{"formula": "H-atom loss on electron ionization of gaseous RhHCl (products: RhCl⁺ + H + 2 e⁻)", "xc": "PBE0-D3(BJ)//ωB97X-D3(BJ)", "remark": "not checked against measurements", "thermochemical threshold energy at 0 K [eV]": 11.36}
{"formula": "OsNbTe4", "sg": "Pmn21", "case": "r²SCAN geometry, a < b < c setting", "xc": "LAK", "remark": "without dispersion, so weakly bound layers or chains may lie too far apart", "ballistic conductance per area (across the (001) plane) [×10¹⁵ S/m²]": 0.0555, "ballistic conductance per area (across the (100) plane) [×10¹⁵ S/m²]": 0.206, "ballistic conductance per area (across the (010) plane) [×10¹⁵ S/m²]": 0.0903, "ballistic conductance per area (across the (110) plane) [×10¹⁵ S/m²]": 0.198, "ballistic conductance per area (across the (101) plane) [×10¹⁵ S/m²]": 0.199, "ballistic conductance per area (across the (011) plane) [×10¹⁵ S/m²]": 0.0819}
{"formula": "H-transfer step from adsorbed CH2CHCHCH to the Rh(111) surface, CH2CHCHCH* → CH2CHCHC* + H*", "xc": "r2SCAN+rVV10//rev-vdW-DF2", "remark": "not checked against measurements; the slab's lower magnetic state isn't used", "reaction energy (each species adsorbed separately) [eV]": -0.27}
{"formula": "clean ruthenium (0001) surface", "case": "reaction Hf(NMe2)4 → Hf(NMe2)3* + NMe2* (Hf(NMe2)4 = tetrakis(dimethylamido)hafnium) at a full inhibitor layer of hexafluoroacetylacetone (enol) (bound by Hhfac → C5HO2F6* + ½ H2; 2.5 per nm²), lateral cell area 1.57 nm², under 10 Pa of gas", "xc": "transition-state theory on optB88-vdW//r2SCAN+rVV10", "remark": "not checked against measurements; an unconfirmed saddle; the inhibitors move aside, over an unknown barrier; the product can fall back, so it assumes a further step that takes 1 s; with estimated vibrations", "log10 of the net rate per site in s⁻¹, ignoring competing reactions (150 °C)": -17.8, "log10 of the net rate per site in s⁻¹, ignoring competing reactions (250 °C)": -17.7, "log10 of the net rate per site in s⁻¹, ignoring competing reactions (350 °C)": -18.0}
{"formula": "H-covered Si(110)", "case": "band of the bend of GeH bonded to three Si (2 modes per cell) at the reacting site before the step H* + H* → H2(g) (at two bonded surface atoms (Si-H and Ge-H)), 1.3 nm² cell", "xc": "DFT (PBEsol)", "remark": "not checked against measurements; rough, from few k-points", "infrared intensity (per cell, summed over both in-plane directions) [km/mol]": 340}
{"formula": "gas-phase reaction CH3NHCH2CH2N(CH3)CH3 → CH3N(CH3)CHCH2 + CH3NH2", "xc": "CCSD(T)//PBE0-D3(BJ)", "remark": "not checked against measurements", "reaction enthalpy at 298 K [kJ/mol]": 42.6}
{"formula": "adsorbate-free Co(0001)", "case": "Cl atom (in Cl2Si; bonded to Si; one of 2 alike) of reacted SiH2Cl2 (split into Cl2Si (on Co) and 2 × H (on Co)), coverage = 1.19/nm2", "xc": "r2SCAN ΔSCF on r2SCAN+rVV10 geometries", "remark": "its lab check passed, but had no case like this; other products may be lower", "core-level Cl 2p3/2 binding energy (from the Fermi level, calibrated to one measured line) [eV]": 199.02}
{"formula": "monoclinic ZrO2", "case": "lithium-on-zirconium substitution, spin state with total moment 1 μB for defect charge -2 and 0 μB for defect charge -3", "xc": "HISS", "remark": "one charge is never the lowest (negative U); such values missed their lab check", "relaxation energy (charge -2, from the geometry of charge -3) [eV]": 1.60, "Huang Rhys factor (charge -2, from the geometry of charge -3)": 35, "effective phonon energy (charge -2, along the -2/-3 configuration coordinate) [meV]": 42, "relaxation energy (charge -3, from the geometry of charge -2) [eV]": 1.68, "Huang Rhys factor (charge -3, from the geometry of charge -2)": 33, "effective phonon energy (charge -3, along the -2/-3 configuration coordinate) [meV]": 47}
{"formula": "amorphous SiO2 with a methylated surface, used as a model of SiOCH, having 2.8 Si-CH3 and 1.4 OH per square nanometer", "case": "reaction [C2H3O2]* + Ru(EtCp)(NC4H4) → EtCp* + [C2H3O2]Ru(NC4H4) (Ru(EtCp)(NC4H4) = (ethylcyclopentadienyl)(pyrrolyl)ruthenium) at a full inhibitor layer of acetic acid (bound by AcOH + OH* → C2H3O2* + H2O; 0.7 per nm²), 1.45 nm² periodic slab model", "xc": "rev-vdW-DF2//r2SCAN+rVV10", "remark": "not checked against measurements; a higher saddle may lie on the way; from a constrained structure, not a true saddle; one patch of a glass that a learned potential made; the constraint may raise the top; the slab may have a lower form", "transition-state energy (relative to the separated reactants) [eV]": 3.13, "activation barrier (from the adsorbed state) [eV]": 3.72}
{"formula": "the reaction SiH2Cl2* → SiH2Cl* + Cl* on Co/Si-terminated CoSi(100) precovered with 20.5 Co per nm²", "case": "1.17 nm² cell", "xc": "optB88-vdW//rev-vdW-DF2", "remark": "the same calculation in rev-vdW-DF2 missed its lab check on clean surfaces' barriers; the saddle is mainly another motion than the bond's breaking; further bonds break past the saddle", "energy of the transition state relative to the gas-phase reactant [eV]": -0.64}
{"formula": "gaseous BH2(OMe)", "case": "name: methoxyborane", "xc": "binary-encounter-Bethe (BEB) theory on Hartree-Fock orbitals with an ωB97M-V threshold", "remark": "not checked against measurements", "peak total electron-impact ionization cross section [Å²]": 6.60, "electron energy at the peak of the ionization cross section [eV]": 82}
{"formula": "Re", "sg": "P63/mmc", "case": "Ti migration by the vacancy mechanism, on Re's site, paired with a vacancy of Re", "xc": "PBEsol on r2SCAN geometries", "remark": "the same calculation in r2SCAN missed its lab check on differences between solutes", "activation energy of diffusion with equilibrium vacancies [eV]": 4.96, "activation energy of diffusion at a fixed vacancy concentration [eV]": 1.46}
{"formula": "aqueous-phase reaction in which peroxyacetic acid oxidizes the Ge-Ge bond of the germanium model cluster GeH2(GeH3)-GeH3", "case": "3 additional explicit water molecules, 1 M etchant, single-step oxidation", "xc": "ωB97M-V/C-PCM//B3LYP-D4", "remark": "this method missed its lab check; B3LYP-D4 and ωB97M-V disagree, so the saddle may be misplaced; probably too high, as this functional overestimates saddles with a long O-O bond; ωB97M-V's barriers for Ge and SiGe are far above those from measured etch rates", "Gibbs energy barrier at 25 °C (largest rise from the reactants or any minimum reached first) [kJ/mol]": 168.7, "log10 of the Eyring rate per bond in s⁻¹ (25 °C, 1 mol/L of etchant)": -16.8}
{"formula": "reaction TaCp(CO)* → Ta(Cp)* + CO* on Al-terminated Al3Ta(110)", "xc": "optB88-vdW//rev-vdW-DF2", "remark": "the same calculation in rev-vdW-DF2 missed its lab check; a much lower path may exist; an earlier saddle may be higher", "activation barrier from the adsorbed reactant [eV]": 1.68}
{"formula": "the reactant complex of the gas-phase reaction Al(CH3CH(CH3)O)(CH3)2 + Si(OH)(OSiH3)3 → Al(OSi(OSiH3)3)(CH3CH(CH3)O)(CH3) + CH4", "case": "singlet; second reactant: a molecular model of a lone silanol; surface modeled: silica", "xc": "ωB97X-D3(BJ)", "entropy at 298 K and 1 bar relative to the separated reactants [J/(mol K)]": -247.5, "total Hirshfeld charge on the first reactant's atoms [e]": -0.17}
{"formula": "gaseous MnI(CO)2", "case": "name: dicarbonyliodomanganese", "xc": "ωB97M-V without VV10//ωB97X-D3(BJ)", "remark": "not checked against measurements", "mean static electronic polarizability [Å³]": 16.1}
{"formula": "double-layer PtS2 with a 180° interlayer rotation and atomic planes stacked AbC CbA from bottom to top", "case": "1 GPa pressure applied perpendicular to the layers, first letter is the lowest site, anion sites in capitals", "xc": "r2SCAN+rVV10", "remark": "not checked against measurements", "energy (enthalpy) relative to AbC AcB stacking [meV per unit cell]": 151.29, "interlayer spacing between the facing atomic planes [Å]": 3.561}
{"formula": "bare TiN(100) surface", "case": "tricarbonyl(cycloheptatriene)molybdenum adsorbed, 1.16 nm² periodic slab model", "xc": "transition-state theory on r2SCAN+rVV10", "remark": "not checked against measurements; the adsorbed molecule has a nearly broken bond", "Arrhenius activation energy of molecular desorption (250 °C) [eV]": 2.28, "log10 of the prefactor of molecular desorption in s⁻¹ (250 °C)": 19.4, "log10 of the rate constant of molecular desorption in s⁻¹ (150 °C)": -7.8, "log10 of the rate constant of molecular desorption in s⁻¹ (250 °C)": -2.6, "log10 of the rate constant of molecular desorption in s⁻¹ (350 °C)": 0.9, "log10 of the rate constant of molecular desorption in s⁻¹ (450 °C)": 3.4}
{"formula": "dissociative electron attachment to gas-phase WF3Cl yielding WF3⁻ + Cl", "xc": "ωB97M-V//ωB97X-D3(BJ)", "remark": "not checked against measurements; a ground state's spin is unsure", "thermochemical threshold energy at 0 K [eV]": 2.64}
{"formula": "Co* on Co/Si-terminated CoSi2(110)", "case": "periodic surface cell of 1.21 square nanometres", "xc": "r2SCAN+rVV10//rev-vdW-DF2", "remark": "not checked against measurements; lies above a mixture of thinner and denser layers in rev-vdW-DF2", "mean formation energy per adsorbate (7.4 per nm², against Co(s)) [eV]": -0.25}
{"formula": "amorphous In-Ga-Zn oxide (In:Ga:Zn = 3:1:1)", "case": "O atom (bonded to 1 In, 1 Ga and 2 Zn at 1.89 to 2.23 Å), defect-free, quenched sample 3", "xc": "DFT (r2SCAN)", "remark": "such values missed their lab check; a learned potential made the glass", "quadrupole coupling C_Q of ¹⁷O [MHz]": -1.95, "field-gradient asymmetry η": 0.80}
{"formula": "intermediate in the gas-phase oxidative addition of SiH2Cl2 to Ru(CH2CHCHCH2)(CO)2 to give RuH(CH2CHCHCH2)(SiHCl2)(CO)2", "case": "S = 0, new bonds formed and old bonds not yet broken", "xc": "ωB97M-V//ωB97X-D3(BJ)", "remark": "not checked against measurements", "enthalpy at 298 K relative to the separated reactants [kJ/mol]": -139.8}
{"formula": "aqueous-phase hydrolysis of the Si-O linkage by water in the Si(OH)3-OSiH3 cluster representing SiO2", "case": "no further explicit waters, etchant at 1 mol/L, associative path", "xc": "r2SCAN-D4/SMD//B3LYP-D4", "remark": "this method missed its lab check", "Gibbs energy barrier at 25 °C (largest rise from the reactants or any minimum reached first) [kJ/mol]": 133.9, "log10 of the Eyring rate per bond in s⁻¹ (25 °C, in pure water)": -10.7}
{"formula": "GaInZnO4", "sg": "R3m", "case": "gold-on-indium substitution", "xc": "DD-RSH-CAM", "emission width at 300 K (electron capture at charge +2) [eV]": 0.79}
{"formula": "ζ-Nb2O5", "case": "phosphorus-on-niobium substitution", "xc": "DFT (r2SCAN)", "Bader charge of the P atom (defect charge +4) [e]": 3.88, "Bader charge of the P atom (defect charge +2) [e]": 3.89, "Bader charge of the P atom (defect charge 0) [e]": 3.85, "Bader charge of the P atom (defect charge -2) [e]": 2.56}
{"formula": "amorphous Si3N4 with 4.3 NH2 and 4.3 NH per nm²", "case": "RuO4 adsorbed on a full inhibitor layer of CF3COOH (bound by CF3COOH + NH2* → C2O2F3* + NH3; 3.4 per nm²), less one molecule per cell,, 1.16 nm² cell", "xc": "transition-state theory on r2SCAN+rVV10", "remark": "not checked against measurements; one patch of a glass that a learned potential made; the slab has a lower form; with estimated vibrations", "Arrhenius activation energy of molecular desorption (250 °C) [eV]": 0.50, "log10 of the prefactor of molecular desorption in s⁻¹ (250 °C)": 15.4, "log10 of the rate constant of molecular desorption in s⁻¹ (150 °C)": 9.4, "log10 of the rate constant of molecular desorption in s⁻¹ (250 °C)": 10.6, "log10 of the rate constant of molecular desorption in s⁻¹ (350 °C)": 11.4}
{"formula": "monoclinic HfO2", "sg": "P21/c", "case": "selenium-on-oxygen substitution, 4e site, 3 Hf + 1 O neighbors, mean distance 2.19 Å", "xc": "hybrid DFT (HSE06)", "distance from the Se atom to its nearest neighbour, Hf (charge 0) [Å]": 2.45, "displacement of the Se atom from the lattice site (charge 0) [Å]": 0.86, "distance from the Se atom to its nearest neighbour, Hf (charge -2) [Å]": 2.42, "displacement of the Se atom from the lattice site (charge -2) [Å]": 1.21}
{"formula": "the gas-phase reaction [BCl2(NMe2)]2 → 2 BCl2(NMe2)", "xc": "PBE0-D3(BJ)", "remark": "not checked against measurements", "dissociation enthalpy at 298 K [kJ/mol]": 59.4, "reaction entropy at 298 K and 1 bar [J/(mol K)]": 236}
{"formula": "Al2Au3Sr", "sg": "Pnma", "case": "r²SCAN geometry, b < c < a setting", "xc": "LAK", "ballistic conductance per area (across the (111) plane) [×10¹⁵ S/m²]": 0.345}
{"formula": "a-In–Ga–Zn–O with cation ratio In:Ga:Zn = 4:1:1", "case": "O atom (bonded to 3 In; to 3 In and 1 Zn without the defect; 2.68 Å from the defect) at an O vacancy holding two H (charge 0; as two H on metals; the missing O was bonded to 3 In and 1 Zn; nearest metals In at 2.1 Å, In at 2.1 Å, In at 2.1 Å, In at 3.3 Å and In at 3.8 Å)", "xc": "DFT (r2SCAN)", "remark": "not checked against measurements; a learned potential made the glass; includes a lasting rearrangement of the glass; with the core hole its sign may differ", "initial-state O 1s binding-energy shift (relative to its element's mean in the defect-free film) [eV]": 0.08, "initial-state O 1s binding-energy shift (relative to the same atom without the defect) [eV]": -0.10}
{"formula": "gaseous IrHCl", "case": "name: chlorohydridoiridium", "xc": "r2SCAN-D4//ωB97X-D3(BJ)", "remark": "not checked against measurements; not a one-electron transition, so may not be a spectrum's first strong band", "vertical electron affinity [eV]": 1.79}
{"formula": "the gas-phase dissociation TiCl(OH)2⁺ → TiCl(OH)⁺ + OH", "xc": "ωB97M-V//ωB97X-D3(BJ)", "remark": "not checked against measurements", "dissociation energy at 0 K [eV]": 4.31}